According to r2SCAN+SOC, the GaZnPtSr(11-20) surface [R3m, No. 160] (8.7 Å film) (remark: doubtful: it includes the strain energy of another functional's geometry) has an E_surf of 0.96 J m⁻². According to PBEsol, the (0001) surface of ilmenite-type MgSnO3 [R-3] (14.1 Å film) has an E_surf of 0.97 J m⁻². According to PBEsol, the NbVCN(11-20) surface [P3m1, No. 156] (5.8 Å film) has an E_surf of 2.90 J m⁻². According to MACE-MPA-0 (machine-learned potential), the NiFe2(0001) surface [P-3m1, No. 164] (7.2 Å film) has an E_surf of 2.54 J m⁻².